{"compound": "pristine TiN(100)", "system": "surface Ti atom (bonded to 5 N, and to S of the adsorbate; 0.4 Å above the adsorbate-free surface's top heavy atom) beside adsorbed atomic S, adsorbate coverage of 0.86 per nm²", "method": "r²SCAN ΔSCF on r²SCAN+rVV10 geometries", "remark": "its lab check passed, but had no case like this; its calibration, in a metal, may not carry over; a bond of the surface opens", "binding energy of the Ti 2p3/2 photoemission line (zero at the Fermi level, calibrated using one measured line) [eV]": 455.19}
{"compound": "pristine C54 TiSi₂(001)", "system": "surface Ti atom (bonded to 8 Si, and to Br of the adsorbate; 0.1 Å above the adsorbate-free surface's top heavy atom; one of 2 alike) beside reacted Br2 (split into 2 × Br (on Ti)), adsorbate coverage of 0.64 per nm²", "method": "PBEsol ΔSCF on r²SCAN+rVV10 geometries", "remark": "its lab check passed, but had no case like this; the thin slab distorts; the surface is metastable, as it has a lower form; its calibration, in a metal, may not carry over; other products may be lower", "binding energy of the Ti 2p3/2 photoemission line (zero at the Fermi level, calibrated using one measured line) [eV]": 454.18}
{"compound": "clean anatase TiO₂(101) surface", "system": "surface Ti atom (bonded to 5 O, and to Cl of the adsorbate; 0.7 Å below the adsorbate-free surface's top heavy atom; one of 2 alike) beside intact adsorbed AlCl3, adsorbate coverage of 0.86 per nm²", "method": "PBEsol ΔSCF on r²SCAN+rVV10 geometries", "remark": "its lab check passed, but had no case like this; its calibration, in a metal, may not carry over; less sure for a transition metal in a compound", "Ti 2p3/2 core ionization energy (relative to the vacuum level of the surface with no adsorbate, calibrated using one experimental peak) [eV]": 462.92}